First-principles data

MgCdHg$_{3}$S$_{5}$ (No. 160), (11$\bar{2}$0) facet, 6.2 Å slab
functional: r²SCAN
electron affinity: 4.25 eV

BeTlBr3 (C2/m), (001) surface, 21.7 Å film
functional: r²SCAN
electron affinity: 2.85 eV

ZrSSe (No. 10), two-dimensional crystal, 3 layers thick
functional: r2SCAN+rVV10
electron affinity: 5.41 eV

AcZnAsO (P4/nmm), (101) surface, 3.8 Å film
functional: HSE
electron affinity: 1.92 eV

Ga$_{3}$AlP$_{3}$Sb (No. 160), (11$\bar{2}$0) facet, 7.9 Å slab
functional: PBEsol+D3(BJ)
electron affinity: 4.04 eV

Ba$_{2}$Si$_{3}$O$_{8}$ (dibarium trisilicate) (No. 14), (100) facet, 12.4 Å slab
functional: HSE
electron affinity: 1.11 eV

Pb$_{6}$STe$_{5}$ (No. 164), (10$\bar{1}$0) facet, 7.8 Å slab
functional: r²SCAN
electron affinity: 4.13 eV

K2AuAgO4 (Amm2), (010) surface, 4.3 Å film
functional: HSEsol
electron affinity: 2.21 eV

CsRbPdSe2 (Imm2), (100) surface, 11.5 Å film
functional: HSE
electron affinity: 2.14 eV

MgAc$_{2}$O$_{4}$ (No. 139), (100) facet, 7.9 Å slab
functional: r²SCAN
electron affinity: 1.25 eV

GaAlAsSb (No. 25), (010) facet, 14.6 Å slab
functional: HISS
electron affinity: 4.06 eV

Mg$_{2}$ZnO$_{3}$ (No. 36), (100) facet, 4.9 Å slab
functional: HSE
electron affinity: 2.40 eV

CsNa$_{2}$TaS$_{4}$ (No. 121), (100) facet, 7.2 Å slab
functional: HSE
electron affinity: 2.69 eV

In2SeS (Pmn21), sheet, 1 layer
functional: r2SCAN+D3(BJ)-ATM+SOC
electron affinity: 4.26 eV

In$_{3}$GaTe$_{2}$Se$_{2}$ (No. 6), two-dimensional crystal, 1 layer thick
functional: rVV10
remark: doubtful
electron affinity: 4.72 eV

BaHfWN$_{4}$ (No. 11), (110) facet, 7.9 Å slab
functional: TPSS
electron affinity: 1.79 eV

ZrSnS$_{4}$ (No. 12), two-dimensional crystal, 2 layers thick
functional: TASK
electron affinity: 5.08 eV

scheelite-type caesium pertechnetate, (001) facet, 7.0 Å slab
functional: HSE
electron affinity: 3.04 eV

In$_{5}$N$_{2}$P$_{3}$ (No. 8), (010) facet, 7.8 Å slab
functional: GGA-PBEsol
electron affinity: 4.39 eV

HgZn$_{2}$S$_{3}$ (No. 4), (110) facet, 7.6 Å slab
functional: HISS
electron affinity: 3.72 eV

titanium(IV) oxide-II (No. 60), (110) facet, 3.5 Å slab
functional: GGA-PBEsol
electron affinity: 4.46 eV
lab value: TiO2 (phase not stated): electron affinity = 4.8 eV (single crystal, (110) face, derived from measured work function minus bulk Fermi level depth, UPS and conductivity)

Cs$_{2}$PdTe$_{2}$ (No. 71), (010) facet, 8.2 Å slab
functional: HSE
electron affinity: 2.50 eV

Mg2CdZnTe4 (R3m), (11-20) surface, 4.5 Å film
functional: optB88-vdW
electron affinity: 3.12 eV

ErSeO3Cl (Pnma), (010) surface, 3.5 Å film
functional: HSE
electron affinity: 2.96 eV